{"formula": "protolytic elimination of HI from Hf(NH2)3I + NH3 to form Hf(NH2)4 in the gas phase", "xc": "collision-limit rate theory on CCSD(T)//ωB97X-D3(BJ)", "remark": "the same calculation in ωB97M-V missed its lab check on rates; no saddle was found, and the real rate may be far lower", "log10 of an upper bound on the rate constant in cm³ molecule⁻¹ s⁻¹ (100 °C, high-pressure limit)": -23.1, "log10 of an upper bound on the rate constant in cm³ molecule⁻¹ s⁻¹ (200 °C, high-pressure limit)": -20.1, "log10 of an upper bound on the rate constant in cm³ molecule⁻¹ s⁻¹ (300 °C, high-pressure limit)": -18.0, "log10 of an upper bound on the rate constant in cm³ molecule⁻¹ s⁻¹ (400 °C, high-pressure limit)": -16.6}
{"formula": "interstitial F in amorphous In-Ga-Zn oxide (In:Ga:Zn = 3:1:1)", "case": "at a site where it rests at charge -1 as a fluoride ion, with F bonded to In at 2.24 Å, In at 2.35 Å, In at 2.47 Å, Fermi level at the conduction band minimum, against ½F2", "xc": "r²SCAN", "remark": "a learned potential made the glass; not checked against measurements; one site in one model", "formation energy (charge -1) [eV]": -3.10}
{"formula": "α-cristobalite SiO2(101) with 4.9 single silanols per nm²", "case": "band of the O-H stretch of OH bonded to Hf and Si (one mode per cell) at the reacting site before the step Hf-O-H* + SiH(NMe2)3 → Hf-O-SiH(NMe2)2* + HNMe2 (earlier: HfCl4 binds at O-H and loses Cl as HCl, then H2O replaces the grafted group's Cl with OH, releasing HCl (three times)), 1.6 nm² cell", "xc": "GGA-PBEsol", "mean length of the stretching bonds [Å]": 0.982}
{"formula": "silicon-I", "case": "In_Si–Zn_Si complex, net spin 1 μB at charge 0 and 0 μB at charge -1", "xc": "r²SCAN", "remark": "depends on the cell's size", "mass-weighted displacement ΔQ between the charge states (0/-1) [amu^½ Å]": 0.44, "largest displacement of an atom between the charge states (0/-1) [Å]": 0.02}
{"formula": "hydroxylated m-HfO2(-111) with 2.3 terminal OH, 2.3 bridging OH and 2.3 H2O per nm²", "case": "Cl atom (bonded to Mo; accepting 2 H bonds from O) of intact adsorbed MoO2Cl2, coverage 0.76 per nm²", "xc": "HSE06 ΔSCF on r2SCAN+rVV10 geometries", "remark": "not checked against measurements; a bond of the surface opens", "core-level Cl 2p3/2 binding-energy shift (relative to Cl bonded to Mo in gaseous MoO2Cl2) [eV]": -3.51}
{"formula": "bixbyite yttrium oxide", "case": "Zr_Y–V_O complex, in its lowest form at each charge", "xc": "HSE", "remark": "not checked against measurements", "relaxation volume (charge 0) [Å³]": -3.1}
{"formula": "transition state of the gas-phase protolysis Ti(CH3)2Cp2 + HCOOH → Ti(HCOO)(CH3)Cp2 + CH4", "case": "singlet path", "xc": "ωB97X-D3(BJ)", "magnitude of the imaginary frequency [cm-1]": 1077, "total Hirshfeld charge on the first reactant's atoms [e]": 0.35}
{"formula": "aqueous-phase oxidation of the Ge-Ge bond of Ge(GeH3)2(OH)-GeH3 (Ge cluster model) by H2O2 + HF", "case": "3 further explicit waters, etchant at 1 mol/L, its parts already together, an alternative to the lowest path found, one-step oxidation", "xc": "PBE0-D3(BJ)/SMD//B3LYP-D4", "remark": "this method missed its lab check; ωB97M-V's barriers for Ge and SiGe are far above those from measured etch rates", "Gibbs energy barrier at 25 °C (largest rise from the reactants or any minimum reached first) [kJ/mol]": 122.1}
{"formula": "hydrolytic Si–O bond cleavage in the gallium silicate cluster SiF3-OGa(OH)2(H2O) with aqueous H3O⁺ as the acid", "case": "3 further explicit waters, etchant at 1 mol/L, associative path", "xc": "ωB97M-V/C-PCM//B3LYP-D4", "remark": "this method missed its lab check; in ωB97M-V/SMD it lies below a neighboring minimum, so is no barrier from that side; includes the metal's uptake of water; the metal may hold too few waters; forms with a further bridge, which can be much lower, were left out", "Gibbs energy of the second transition state relative to the separated reactants (H transfer, 25 °C) [kJ/mol]": -0.9}
{"formula": "Ir(111) slab with a p(2×2) array of O adatoms in threefold fcc positions (¼ monolayer)", "case": "Cl atom (bonded to 2 Ir of the surface) of reacted SiMe2Cl2 (split into C2H6ClSi (on Ir and O) and Cl (on Ir)), coverage 0.98 per nm²", "xc": "r2SCAN+rVV10", "remark": "other products may be lower", "shortest bond length Cl-Ir (to the surface) [Å]": 2.44, "longest bond length Cl-Ir (to the surface) [Å]": 2.45, "height above the adsorbate-free surface's top heavy atom [Å]": 0.8}
{"formula": "V_O near the a-La2O3/a-SiO2 interface", "case": "2.4 Å into the amorphous La2O3 from interface 1, total charge 0, reaction: the O vacancy + H2 → 2 H on its cations", "xc": "RPBE", "remark": "one path at one site in one model; the start was held apart, and is no minimum; a doubtful saddle; no saddle lies above both ends; a lower spin state wasn't relaxed; not checked against measurements", "forward barrier [eV]": 0.00}
{"formula": "bulk solid phase of NiF2", "sg": "P42/mnm", "case": "etch reaction NiF2(s) + NH3(g) → NiF2(NH3)(g)", "xc": "r2SCAN+rVV10", "overall reaction energy per atom removed [eV]": 2.23}
{"formula": "Si on Hf's site near the interface of monoclinic HfO2(001) on amorphous SiO2", "case": "5.8 Å into the monoclinic HfO2 from interface 1, at a site bonded to 7 O, Fermi level at the VBM of monoclinic HfO2, against Si and hcp Hf", "xc": "HISS", "remark": "one site in one model; its depth differs with its charge; a hybrid's energy for a metal is a doubtful reference; not checked against measurements", "formation energy (charge +1) [eV]": 3.49}
{"formula": "wurtzite GaN", "sg": "P63mc", "case": "B on Ga's site next to Cd on Ga's site, charge -1, atom: Cd with 4 N at 2.19 to 2.21 Å, part of the defect", "xc": "r²SCAN", "Bader charge of Cd (ground state) [e]": 0.98}
{"formula": "bare rutile TiO2(110)", "case": "ordered monolayer of the phosphonic acid C11H25O4P (R-PO(OH)2 → RPO3H* + H*, R = 11-hydroxyundecyl, H* on a surface anion)", "xc": "r2SCAN+rVV10 on rev-vdW-DF2 geometries", "remark": "not checked against measurements; sensitive to the slab's thickness; a small difference, which magnifies errors; at one density or more, not every molecule is bonded to the surface; at one density or more, protons moved, so the layer isn't quite the equation's product", "reaction energy per added molecule (on going from 3.49 to 5.23 per nm², negative if favourable) [eV]": -1.8}
{"formula": "near-interface O vacancy in a-SiO2/β-Ga2O3(-201)", "case": "3.0 Å into the β-Ga2O3 from interface 2, at a site bonded to 4 Ga", "xc": "HSE", "remark": "one site in one model; this method missed its lab check", "isotropic Ga-69 hyperfine coupling of the atom with the most spin (charge state +1) [MHz]": 1195.4}